First-principles data

When Hg$_x$Mg$_{1-x}$S (x = 0.1875)/MgS grown on Zn$_{0.625}$Cd$_{0.375}$Se(001) is calculated with HSE06+SOC, the electron barrier from the first layer into the second is 0.834 eV, the hole barrier from the first layer into the second is 0.402 eV, the calculated first layer's gap is 3.10 eV and the calculated second layer's gap is 4.33 eV.

When a cubic Al(111) contact to orthorhombic BaBr$_2$(100), fit 2 is calculated with r2SCAN+rVV10 with HSE06 band edges (remark: this method failed a lab check: a barrier's change between two metals on one substrate), the electron barrier is 1.81 eV and the hole barrier is 3.39 eV.

When the rhombohedral Bi$_2$Se$_3$(0001)/hexagonal InN(0001)A interface is calculated with r2SCAN+rVV10, the work of separation is 0.952 J/m², the shortest distance across is 1.86 Å and the interface dipole is 0.874 eV.

We ran r2SCAN+rVV10 with HSE06 band edges on hexagonal ZnO(0001)A deposited on hexagonal BaTiSi$_3$O$_9$(0001) and found that its valence offset (film less substrate) is 1.20 eV and its conduction offset (film less substrate) is -1.34 eV.